First-principles data

r²SCAN with semicore states gives an O atom (bonded to 2 In and 1 Ga at 1.82 to 2.18 Å) (the lower in coupling of 2 such) in amorphous InGaZnO4 cooled from the melt at 270 K/ps (defect-free, quenched sample 3) (remark: such values missed their lab check; a learned potential made the glass) a quadrupole coupling C_Q of ¹⁷O of 4.57 MHz.